Calculated properties

Crystal  Space group  Case  Theory  Remark  Result
InGaZnO4 quenched into the amorphous state at 3 K ps⁻¹  -  O atom (bonded to 2 In and 1 Ga; 3.70 Å from the defect) at an O vacancy holding two H (charge +2; as one H on metal and a hydroxyl; the missing O was bonded to 3 Ga; nearest metals Ga at 1.6 Å, Ga at 2.1 Å, Ga at 2.7 Å, Ga at 2.9 Å and In at 3.4 Å)  LAK on r2SCAN geometries  such values missed their lab check; a learned potential made the glass; includes a lasting rearrangement of the glass  quadrupole coupling C_Q of ¹⁷O 4.04 MHz
HfZrO4  Pc  W on Hf's site, net spin 3 μB at charge -1 and 2 μB at charge -2  HSE  one charge is never the lowest (negative U); the host also self-traps holes; such energies were too low in their lab check  vertical emission energy if radiative (hole capture at charge -2) 3.84 eV
elementary step TiI* + H* ⟶ Ti* + HI* on N/Ti-terminated TiN(100)  -  -  harmonic transition-state theory on RPBE//rev-vdW-DF2  no saddle, and the path may rise further  log10 of the forward rate constant in s⁻¹ (200 °C, per site at unit coverages) -11.5; log10 of the forward rate constant in s⁻¹ (300 °C, per site at unit coverages) -7.1; log10 of the forward rate constant in s⁻¹ (400 °C, per site at unit coverages) -4.0
amorphous In-Zn oxide (In:Zn = 1:2)  -  Zn atom (bonded to 4 O; 2.52 Å from the defect) at interstitial H (charge -1; as a hydroxyl; nearest metals Zn at 2.4 Å, Zn at 2.5 Å, In at 2.6 Å, In at 2.6 Å and In at 2.8 Å)  HSE06 on r2SCAN geometries  such values missed their lab check; a learned potential made the glass; it may ionize in a larger cell; metals trap two of the electrons, and in HSE06 such forms are almost never as stable as charge +1; includes a lasting rearrangement of the glass; the sign means little, as η is near 1  quadrupole coupling C_Q of ⁶⁷Zn 13.2 MHz
amorphous-phase Si2N2O  -  one He atom, at one cell's limiting aperture, a ring window of 6 Si, 4 N and 2 O atoms, centered 1.88 Å from the closest atom of the undeformed glass, nearest contact He–O 2.02 Å  r2SCAN+rVV10  a learned potential made the glass  length of the hop over the barrier 6.2 Å; largest net move of an atom of the glass in the hop over the barrier 0.1 Å; barrier of that single hop from its shallower side (at coarser settings) 0.75 eV; barrier of that single hop from its deeper side (at coarser settings) 1.16 eV
bare Si(100) p(2×2) surface with tilted dimers  -  surface Si atom (bonded to 3 Si, and to Cl of the adsorbate; 0.3 Å below the adsorbate-free surface's top heavy atom) beside the adsorbed product of the step MoO2Cl2 → MoO2Cl* + Cl*, 0.85 nm⁻² coverage  r2SCAN ΔSCF on r2SCAN+rVV10 geometries  its lab check passed, but had no case like this; the product may have lower forms  initial-state part of the Si 2p3/2 shift (relative to the substrate's own line) 0.65 eV
gas-phase dissociative ionization e⁻ + Si2Me6 → SiMe2(SiMe3)⁺ + CH3 + 2 e⁻  -  -  PBE0-D3(BJ)//ωB97X-D3(BJ)  not checked against measurements  thermochemical threshold energy at 0 K 9.70 eV
one H substituting for O in amorphous In-Ga-Zn oxide (In:Ga:Zn = 10:1:1)  -  averaged over 5 sites surrounded by 3 In  HSE  a learned potential made the glass; not checked against measurements; the RPA puts such levels lower in energy; leaves out sites that trap nothing; some of its traps are shallow in r2SCAN, and may ionise in a larger cell  transition level below conduction band (+1/-1) -1.11 eV; transition level below conduction band (+1/-1, after any downhill hop at each charge) -1.32 eV
splitting of adsorbed SiCl2I2 into adsorbed SiCl2I and one iodine adatom on the silicon-terminated (210) face of TiSi (axis lengths b < c < a)  -  -  harmonic transition-state theory on r2SCAN+rVV10//rev-vdW-DF2  the same calculation in rev-vdW-DF2 missed its lab check on barriers; the barrier may be too low, as DFT didn't follow the whole path; it probably has a faster way to split  log10 of the backward rate constant in s⁻¹ (300 °C, per site at unit coverages) 4.6; log10 of the reaction probability per collision from the gas (300 °C) 0.0
bare Co(0001) surface  -  Mo atom (in C5MoO5; bonded to 5 C and O, and to 2 Co of the surface) of reacted Mo(CO)6 (split into C5MoO5 (on Co) and CO (on Co)), 1.19 nm⁻² coverage  PBEsol ΔSCF on r2SCAN+rVV10 geometries  its lab check passed, but had no case like this; its calibration, in a metal, may not carry over; other products may be lower; less sure for a transition metal in a compound  core-level Mo 3d5/2 binding energy (from the Fermi level, calibrated to one measured line) 227.74 eV
dangling O bond (O bonded to only one Hf) near the amorphous HfO2/single-layer WSe2 interface  -  1.2 Å into the amorphous HfO2 from interface 1, total charge 0, reaction: O-H + H′2 → O-H′ + HH′  HSE06+D3(BJ)  one path at one site in one model; more than one step, with one saddle converged; not checked against measurements  energy of the transition state relative to the neutral passivated site alone and H2 in the gas 0.58 eV
a 3-layer stack of MoSe2 in AbA CaC AbA stacking  -  sites lettered from the bottom, anions in capitals, doped by two symmetric gates, carriers at 300 K, atoms held fixed, steps are vacuum above minus below, each extrapolated to the plane midway between the outermost atoms  rev-vdW-DF2  the same calculation in r2SCAN+rVV10 missed its lab check  electrostatic potential step with 3×10¹³ holes per cm² 0.0 mV; electrostatic potential step with 1×10¹³ holes per cm² 0.0 mV; electrostatic potential step with 0.3×10¹³ holes per cm² 0.0 mV; electrostatic potential step with no carriers 0.0 mV; electrostatic potential step with 0.3×10¹³ electrons per cm² 0.0 mV; electrostatic potential step with 1×10¹³ electrons per cm² 0.0 mV
reaction Mo((CH3)3CN)2* → Mo((CH3)3CN)* + (CH3)3CN* on Si-terminated tetragonal MoSi2(112)  -  -  r2SCAN+rVV10//rev-vdW-DF2  the same calculation in rev-vdW-DF2 missed its lab check; the saddle has no imaginary mode on a rigid slab; a much lower path may exist  activation barrier from the adsorbed reactant 1.34 eV
m-HfO2  -  Mg_Hf defect, charge state -2, free-carrier scattering neglected, defect concentration 1 × 10²⁰ cm⁻³, T = 300 K, RTA  PBEsol (partly with r2SCAN force constants) + T-matrix and Boltzmann transport  the same calculation in r2SCAN missed its lab check on dopants that give free carriers; the defect's scattering is probably a little low; the host's anharmonic force constants fit less well than usual  phonon frequency (below which 50% of the heat is carried) 2.1 THz; phonon mean free path (below which 50% of the heat is carried) 37 nm
In2O3 with an amorphous structure  -  O atom (bonded to 4 In; 3.68 Å from the defect) at an O vacancy holding one H (charge +1; as H on metal; the missing O was bonded to 3 In; nearest metals In at 2.2 Å, In at 2.2 Å, In at 2.3 Å, In at 3.8 Å and In at 3.8 Å)  LAK on r2SCAN geometries  such values missed their lab check; a learned potential made the glass  quadrupole coupling C_Q of ¹⁷O -2.92 MHz
surface reaction CH2C(ads) → CH2(ads) + C(ads) on Ru/Si-terminated, CsCl-structured RuSi(110)  -  -  harmonic transition-state theory on r2SCAN+rVV10//rev-vdW-DF2  the same calculation in rev-vdW-DF2 missed its lab check on barriers  log10 of the forward rate constant in s⁻¹ (200 °C) -10.7; log10 of the forward rate constant in s⁻¹ (300 °C) -6.5; log10 of the forward rate constant in s⁻¹ (400 °C) -3.6; log10 of the backward rate constant in s⁻¹ (300 °C, per site at unit coverages) 3.0
Cu3Au-type ZrIr3  -  single-crystalline, (110) top surface, I ∥ [001], specularity parameter p = 0 at all surfaces  r2SCAN + a Boltzmann size-effect model  not checked against measurements; its bulk resistivity comes from a calculation that missed its lab check  thin-film resistivity at 295 K (5 nm thick) 17.2 μΩ cm; thin-film resistivity at 295 K (10 nm thick) 13.4 μΩ cm; thin-film resistivity at 295 K (20 nm thick) 11.3 μΩ cm
a free-standing (101) film of 4 cation layers cut from anatase (I41/amd) TiO2  -  at -2% biaxial strain, bare  HSE06 on r2SCAN+rVV10 geometries  not checked against measurements  surface energy (mean of both faces, relative to the equally strained crystal) 0.57 J/m²; magnitude of the difference between its faces' vacuum levels 0.01 eV
silicon-doped HfO2 in the polar Pca2_1 phase, Si on 6.25% of cation sites  -  (001)-oriented film at 0% epitaxial strain, biaxial, one Hf30Si2O64 special quasirandom structure, uniform switching through the t-phase  HSE06 on r2SCAN+rVV10 geometries  not checked against measurements; the tetragonal structure is distorted  switching barrier 30.4 meV per formula unit
HfO2/GaAs(001) stack (Ga-terminated substrate)  -  O atom (bonded to 2 Ga at 1.90 Å and 1 Hf at 2.08 Å; at the interface) in a stack  HSE  one small model of the interface  intrinsic-atomic-orbital (IAO) charge of O (ground state) -0.77 e
Ta  Im-3m  La on Ta's site at the coherent twin boundary on (112), after sliding sideways from the ideal structure  RPBE on r2SCAN geometries  not checked against measurements  segregation energy (on the site nearest the fault plane, negative if bound) -0.124 eV; segregation energy (on the lowest site near the fault, negative if bound) -0.111 eV
hydroxylated wurtzite ZnO(0001), with 5.6 bridging OH per nm²  -  reaction O-H* + SiMe3(NMe2) → O-SiMe3* + HNMe2 (first ligand exchange), 1.08 nm² cell  r2SCAN+rVV10  a more strongly bound state lies off this path; the polar slab has an unscreened field  zero-point correction to the activation barrier (from the adsorbed state) -0.03 eV; zero-point correction to the adsorption energy before reaction 0.02 eV
gaseous Sn(NEtMe)⁻  -  triplet, anion of: (ethylmethylamido)tin  ωB97X-D3(BJ)  -  Hirshfeld charge on the Sn atom -0.48 e; Hirshfeld charge on the ethylmethylamido ligand -0.52 e; Hirshfeld spin population on the Sn atom 1.75; Hirshfeld spin population on the ethylmethylamido ligand 0.25
MgO  Fm-3m  Os on Mg's site, in its lowest form at each charge  r²SCAN  not checked against measurements  isotropic principal value of the elastic dipole (positive if it expands the crystal) (charge 0) 2.3 eV